Simulation summary

- gas-phase oxidative addition CuCp + SiH2Cl2 → Cu(SiH2Cl)CpCl: PBE0-D3(BJ)//ωB97X-D3(BJ) (remark: the same calculation in ωB97M-V missed its lab check on activation energies) 298 K activation enthalpy for the singlet channel measured from the separated-reactant asymptote -54.3 kJ mol⁻¹
- interstitial H near the interface of ZrO2/SiO2 on Si(001), 2.1 Å into the amorphous SiO2 from interface 2, the first interface of SiO2 with ZrO2, bonded to 1 O at charge +1, bonded to 1 Zr at charge -1: HISS (remark: one site in one model; the same calculation in HSE06 missed its lab check) effective correlation energy U (negative for negative-U behavior), charge state 0 -4.27 eV
- rearranged form of bare monoclinic HfO2(001), then modified (added HCl: 5.7 per nm²), recoil ejection of HfCl from the surface, kick along the outward normal to the group HfCl as a whole, which has 5 Hf-O and 1 Hf-Cl bonds to the surface and whose Hf lies 2.21 Å below the highest atom, 1.06 nm² cell at 0 K: PBEsol on r2SCAN geometries (remark: not checked against measurements) rigid separation energy of neutral HfCl from the surface (no atoms relaxed) 20.04 eV
- outward diffusion of H at the ferromagnetic Ni(111) surface, the most weakly bound atom of an adsorbed layer of 10.5 H atoms/nm² (5 per cell), with the others left on the surface, from its most stable site up to 2.15 Å deep to that on the surface, no tunneling: rev-vdW-DF2 + harmonic transition-state theory (remark: not checked against measurements) base-10 logarithm of the rate constant in s⁻¹ at 200 °C 9.8, base-10 logarithm of the rate constant in s⁻¹ at 300 °C 10.3, base-10 logarithm of the rate constant in s⁻¹ at 400 °C 10.7
- gaseous HNEt2, name: diethylamine: G0W0@ωB97X-D3(BJ)//ωB97X-D3(BJ) (remark: not checked against measurements) ionization energy of occupied level 12, counted from the highest, degenerate levels grouped 20.2 eV, ionization energy of occupied level 13, counted from the highest, degenerate levels grouped 20.3 eV, ionization energy of occupied level 14, counted from the highest, degenerate levels grouped 23.1 eV, ionization energy of occupied level 15, counted from the highest, degenerate levels grouped 24.5 eV, ionization energy of occupied level 16, counted from the highest, degenerate levels grouped 28.1 eV
- a single Ag adatom at a B step (with a triangular microfacet) of Ru(0001): transition-state theory on PBEsol (remark: the same calculation in r2SCAN+rVV10 missed its lab check on barriers) ledge-diffusion hop rate per path along the step bottom at 25 °C 86000 s⁻¹, ledge-diffusion hop rate per path along the step bottom at 100 °C 2.5e+06 s⁻¹, ledge-diffusion hop rate per path along the step bottom at 250 °C 1.2e+08 s⁻¹, ledge-diffusion hop rate per path along the step bottom at 400 °C 9.8e+08 s⁻¹
- a-Al2O3-coated a-InGaZnO4, O atom (bonded to 1 S at 1.67 Å, 1 Al at 2.01 Å and 1 In at 2.06 Å; bonded to the added S; 1.7 Å into the amorphous InGaZnO4 from the interface) at an O vacancy with added S (charge +2; 1.6 Å into the amorphous InGaZnO4 from the interface) in a stack: HSE06 ΔSCF (remark: atoms' shifts narrowly missed their lab check; one small model of the interface) O 1s binding energy shift relative to the average inside the defect-free amorphous InGaZnO4 2.22 eV
- In-Ga-O in the amorphous phase (In:Ga at. ratio 2:1), O atom (bonded to 2 In and 1 Ga; 2.59 Å from the defect) at an O vacancy (charge 0; the missing O was bonded to 4 In; nearest metals In at 1.8 Å, In at 1.9 Å, In at 2.4 Å, In at 2.5 Å and Ga at 3.5 Å): DFT (r2SCAN) (remark: such values missed their lab check; a learned potential made the glass) C_Q (e²qQ/h) of ¹⁷O 6.07 MHz, η_Q 0.74
- Al2O3 on the In-terminated InP(001) surface, added P atom (bonded to 2 O at 1.54 to 1.70 Å and 1 P at 2.36 Å; 0.4 Å into the InP from the interface) at P on In's site (charge 0; 0.4 Å into the InP from the interface) in a stack: PBEsol ΔSCF on HSE06 geometries (remark: atoms' shifts narrowly missed their lab check; one small model of the interface; this charge may be bound only by the small cell) P 2p XPS peak shift towards higher binding energy from the mean peak position inside defect-free InP 2.32 eV, P 2p binding energy shift due to initial-state effects, relative to the line averaged over the InP interior before the defect is introduced 1.39 eV, screening contribution to the P 2p core-level shift, referenced to the average inside the InP without the defect 0.93 eV
- theta-Al2O3, N–vacancy complex (NO–VAl), charge +1, spin 1/2, on the Al site with 4 O at a mean 1.77 Å and the O site with 3 Al at a mean 1.83 Å, about C1 symmetry, nucleus: O with 1 N at 1.20 Å and 2 Al at 2.00 to 2.07 Å, 1.2 Å from the atom with the most spin: PBEsol on HSE06 geometries ¹⁷O Fermi contact term 2.39 MHz, anisotropic ¹⁷O hyperfine coupling constant b (A∥ = a + 2b) -30.9 MHz, integrated spin magnetization in the atom's Voronoi volume 0.170 electrons
- bare buckled-dimer Si(100)-p(2×2) surface, band of the antisymmetric Hf-Cl stretch of Cl bonded to Hf (mixed with the motion of the slab's own bonds; one mode per cell) at the reacting site after the step HfCl3* → HfCl2* + Cl* (earlier: HfCl4 dissociates at its bond to Cl), 1.2 nm² cell: DFT-PBEsol (remark: not checked against measurements; the product may have lower forms; less sure, as it couples to atoms that were held) IR intensity per cell from the dynamic dipole normal to the surface 5.4 km/mol
- zinc-blende Si0.5Ge0.5, Ni-for-Si substitution (NiSi), an ordered alloy, in its lowest form at each charge: hybrid DFT (HSE06) (remark: a charge isn't stable at this strain; not checked against measurements) change in defect formation energy at +2% biaxial strain in the (001) plane, most favorable orientation, charge state +1, Fermi level at the VBM 122 meV, ΔE_form (-1% strain, uniaxial stress ∥ [110], q = +1, E_F at VBM, most stable orientation) 13 meV
- Ga-Zn-O in the amorphous phase (Ga:Zn at. ratio 1:2), Zn atom (bonded to 4 O; 2.93 Å from the defect) at interstitial H (charge +1; as a hydroxyl; nearest metals Zn at 2.2 Å, Ga at 2.5 Å, Zn at 2.5 Å, Zn at 2.9 Å and Ga at 3.0 Å): DFT (r2SCAN) (remark: such values missed their lab check; a learned potential made the glass; the sign means little, as η is near 1) zinc-67 quadrupolar coupling C_Q -23.9 MHz, η_Q 0.99
- InAlP2:S (space group P-4m2) with S substituting 6.25% of P, [S_P] = 1.4×10²¹ cm⁻³, ordered alloy, periodic array of neutral dopants, at the undoped r2SCAN lattice, no spin-orbit coupling: DFT (r2SCAN) (remark: the same calculation in HSE06 missed its lab check) theoretical bandgap shift of the undoped host with the same number of added electrons and a uniform compensating background -0.021 eV
- gaseous GaH2(OH2), name: aquadihydridogallium: binary-encounter-Bethe (BEB) theory on G0W0 levels//ωB97X-D3(BJ) (remark: not checked against measurements) total ionization cross section at an incident electron energy of 50 eV 6.82 Å², total ionization cross section at an incident electron energy of 70 eV 7.11 Å², total ionization cross section at an incident electron energy of 100 eV 6.91 Å², total ionization cross section at an incident electron energy of 200 eV 5.66 Å², total ionization cross section at an incident electron energy of 500 eV 3.57 Å², total ionization cross section at an incident electron energy of 1000 eV 2.27 Å²
- anatase TiO2, N–N complex (NO–NO), charge +1, spin 1/2, about Cs symmetry, nucleus: O with 3 Ti at 1.92 to 1.99 Å, 2.9 Å from the atom with the most spin, mean of 2 alike: r2SCAN on HSE06 geometries (remark: this charge is never the stable one) electric quadrupole interaction constant eQV_zz/h of O-17 -0.87 MHz, integrated spin magnetization in the atom's Voronoi volume 0.019 electrons